Calculated properties

Task: estimate the r2SCAN with HSE06 band edges result for a V$_\text{Zn}$ center in CdSb-type zinc monoarsenide (at the chemical potential limit most favorable to the defect) (remark: further charges may be stable).
Answer: defect formation energy E^f for a mid-gap Fermi level 0.49 eV

Task: estimate the r2SCAN+rVV10 with HSE06 band edges result for a V$_\text{Ga}$ center in SnGa$_{4}$Sb$_{2}$Se (space group I$\bar{4}$2m, #121) (at the chemical potential limit most favorable to the defect) (remark: further charges may be stable).
Answer: defect formation energy E^f for a mid-gap Fermi level 1.74 eV